Relaxed structures from a DFT study of the aqueous equilibrium [Y(C2O4)(H2O)7]⁺ + C2O4²⁻ ⇌ [Y(C2O4)2(H2O)4]⁻ + 3 H2O; ligand, in any protonation state: oxalate

They can include metastable forms and fragments. Learned potentials proposed many of the starting structures.

A dissolved species (4 C, 8 H, 12 O and 1 Y atoms, charge -1, singlet), relaxed in B3LYP-D4 in a continuum of water:
25
pbc="F F F"
Y 0.15 0.058 -0.164
O 1.05 0.453 1.963
C 0.408 1.136 2.828
O 0.783 1.393 3.98
C -0.98 1.675 2.329
O -1.265 1.361 1.124
O -1.686 2.344 3.094
O -1.879 -0.736 -1.032
C -2.384 -1.832 -0.619
O -3.439 -2.346 -1.013
C -1.543 -2.554 0.494
O -0.469 -1.945 0.823
O -1.947 -3.623 0.967
O -0.716 1.654 -1.823
O 1.788 1.818 -0.581
O 0.787 -0.932 -2.299
O 2.315 -1.096 0.037
H -1.626 1.4 -2.051
H -0.773 2.578 -1.533
H 2.648 1.731 -0.14
H 1.988 2.068 -1.497
H 1.683 -0.764 -2.632
H 0.194 -0.762 -3.048
H 2.61 -1.035 0.961
H 2.306 -2.044 -0.168

A dissolved species (4 C, 10 H, 13 O and 1 Y atoms, charge -1, singlet), relaxed in B3LYP-D4 in a continuum of water:
28
pbc="F F F"
Y 0.164 0.014 0.019
O -1.715 -1.371 -0.234
C -1.809 -2.244 -1.155
O -2.767 -3.009 -1.343
C -0.569 -2.317 -2.115
O 0.353 -1.481 -1.848
O -0.561 -3.145 -3.039
O -1.543 1.437 0.81
C -2.055 1.304 1.969
O -2.967 1.994 2.447
C -1.431 0.148 2.827
O -0.492 -0.489 2.254
O -1.87 -0.065 3.969
O 0.812 2.478 -0.098
O 2.288 0.248 -1.211
O 1.262 -2.07 0.708
O -0.89 0.999 -1.991
O 1.951 0.652 1.645
H -0.007 2.942 0.144
H 1.07 2.843 -0.959
H 2.692 1.113 -1.378
H 2.195 -0.178 -2.078
H 1.845 -2.03 1.482
H 1.79 -2.476 0.003
H -0.536 0.62 -2.811
H -0.847 1.96 -2.107
H 2.058 1.614 1.564
H 1.579 0.508 2.53

A dissolved species (4 C, 6 H, 11 O and 1 Y atoms, charge -1, singlet), relaxed in B3LYP-D4 in a continuum of water:
22
pbc="F F F"
Y 0.136 -0.017 -0.055
O -2.1 -0.034 0.427
C -2.732 -1.132 0.612
O -3.932 -1.242 0.886
C -1.849 -2.426 0.463
O -0.624 -2.2 0.184
O -2.371 -3.537 0.619
O 0.747 1.955 0.99
C 0.58 3.083 0.41
O 0.876 4.19 0.873
C -0.062 2.988 -1.022
O -0.301 1.795 -1.416
O -0.287 4.023 -1.659
O 0.619 -0.568 2.23
O 2.454 -0.515 -0.37
O 0.129 -0.877 -2.291
H 1.259 -0.044 2.736
H 0.776 -1.495 2.47
H 2.737 -1.189 -1.009
H 3.053 -0.595 0.39
H 0.521 -0.36 -3.013
H 0.371 -1.802 -2.457

A dissolved species (4 C, 12 H, 14 O and 1 Y atoms, charge -1, singlet), relaxed in B3LYP-D4 in a continuum of water:
31
pbc="F F F"
Y -0.225 -0.284 -0.197
O 1.579 -1.765 -0.049
C 1.465 -3.007 -0.311
O 2.367 -3.854 -0.241
C 0.026 -3.448 -0.756
O -0.824 -2.501 -0.802
O -0.191 -4.639 -1.025
O 1.558 1.213 -0.299
C 1.618 2.475 -0.151
O 1.388 3.311 -1.05
C 1.92 2.985 1.28
O 2.882 3.759 1.448
O 1.123 2.562 2.179
O -0.777 1.683 -1.827
O -1.584 -1.298 1.607
O 0.851 -0.212 2.134
O -1.197 1.57 1.099
O 0.452 -0.595 -2.546
O -2.522 -0.321 -1.016
H 1.072 0.739 2.271
H -0.458 2.034 1.57
H -1.62 2.136 -1.676
H 0.142 -1.426 -2.938
H -3.089 0.429 -0.776
H -1.757 -2.233 1.415
H -3.021 -1.115 -0.767
H -0.087 2.378 -1.749
H 0 0.114 -3.034
H 1.702 -0.666 2.029
H -0.995 -1.293 2.381
H -1.8 1.27 1.796

A dissolved species with 12 outer waters (4 C, 32 H, 24 O and 1 Y atoms, charge -1, singlet), relaxed in B3LYP-D4 in a continuum of water:
61
pbc="F F F"
Y -0.04 0.023 -0.13
O 1.233 0.049 1.853
C 0.713 0.37 2.968
O 1.26 0.274 4.078
C -0.745 0.928 2.872
O -1.239 0.92 1.697
O -1.303 1.338 3.9
O -1.541 -1.292 -1.36
C -1.974 -2.415 -0.943
O -2.653 -3.217 -1.603
C -1.566 -2.764 0.525
O -0.816 -1.9 1.08
O -1.974 -3.823 1.027
O -1.468 1.694 -1.209
O 1.208 2.141 -0.085
O 0.902 0.254 -2.365
O 1.577 -1.722 -0.499
H -2.084 1.323 -1.889
H -1.998 2.261 -0.597
H 2.138 1.983 0.198
H 1.238 2.581 -0.961
H 0.787 1.142 -2.759
H 0.633 -0.415 -3.052
H 1.777 -2.25 0.307
H 2.431 -1.375 -0.844
O 3.549 1.097 0.884
H 2.9 0.601 1.435
H 4.181 1.501 1.496
O -3.512 3.042 3.682
H -2.768 2.406 3.784
H -3.451 3.295 2.744
O 3.605 -0.203 -1.613
H 3.714 0.316 -0.789
H 2.772 0.13 -2.007
O -2.599 3.116 0.851
H -1.808 3.69 0.977
H -2.302 2.278 1.276
O -0.086 4.209 1.313
H 0.414 3.493 0.862
H 0.23 5.029 0.905
O -2.229 -2.75 -4.283
H -2.46 -2.908 -3.333
H -2.873 -2.091 -4.583
O 0.278 -1.622 -4.177
H -0.637 -2 -4.225
H 0.504 -1.386 -5.089
O 1.579 -3.096 1.921
H 0.72 -2.624 1.889
H 2.111 -2.635 2.612
O -2.893 0.312 -3.072
H -2.436 -0.436 -2.618
H -2.453 0.389 -3.933
O -0.2 -5.177 2.744
H 0.576 -4.603 2.58
H -0.9 -4.732 2.218
O 3.076 -1.794 3.876
H 3.905 -1.472 3.492
H 2.517 -0.985 3.984
O 0.492 2.977 -2.615
H 0.373 3.76 -3.172
H -0.385 2.765 -2.222

A dissolved species with 12 outer waters (4 C, 34 H, 25 O and 1 Y atoms, charge -1, singlet), relaxed in B3LYP-D4 in a continuum of water:
64
pbc="F F F"
Y 0.819 0.068 0.2
O -1.099 -1.318 0.006
C -1.309 -2.069 -0.986
O -2.389 -2.648 -1.236
C -0.098 -2.226 -1.955
O 0.801 -1.352 -1.796
O -0.077 -3.157 -2.784
O -1.087 1.214 1.183
C -1.556 0.873 2.312
O -2.611 1.282 2.826
C -0.675 -0.145 3.099
O 0.363 -0.528 2.474
O -1.006 -0.502 4.241
O 1.335 2.463 0.501
O 2.69 0.455 -1.444
O 1.835 -2.093 0.654
O -0.153 1.211 -1.706
O 2.99 0.427 1.481
H 0.547 3.037 0.39
H 1.998 2.811 -0.141
H 3.562 0.093 -1.151
H 2.403 -0.115 -2.177
H 2.246 -2.201 1.527
H 2.497 -2.453 0.003
H -0.168 0.587 -2.447
H -0.989 1.741 -1.781
H 3.048 1.348 1.78
H 3.019 -0.132 2.297
O -1.21 3.776 0.323
H -1.333 2.876 0.707
H -1.565 3.663 -0.582
O -4.078 3.099 1.433
H -3.544 2.446 1.955
H -3.406 3.705 1.078
O 2.582 -3.485 -3.494
H 1.618 -3.349 -3.315
H 2.798 -2.838 -4.183
O -3.227 -3.936 -3.519
H -2.458 -4.176 -4.056
H -2.842 -3.487 -2.73
O -4.505 1.544 -0.828
H -4.415 0.599 -0.561
H -4.432 2.062 0.01
O 3.736 -2.997 -1.017
H 3.388 -3.085 -1.937
H 4.274 -2.183 -0.99
O 2.673 -1.425 3.441
H 2.891 -1.372 4.383
H 1.719 -1.176 3.355
O 4.922 -0.512 -0.252
H 5.738 0.005 -0.319
H 4.436 -0.16 0.529
O -2.378 2.684 -1.998
H -3.184 2.223 -1.633
H -2.587 2.919 -2.914
O -3.125 0.137 5.88
H -3.714 0.769 5.442
H -2.41 -0.027 5.221
O 3.169 3.144 -1.44
H 2.747 3.641 -2.157
H 3.051 2.196 -1.676
O -4.392 -1.133 -0.025
H -4.181 -1.112 0.921
H -3.692 -1.705 -0.421
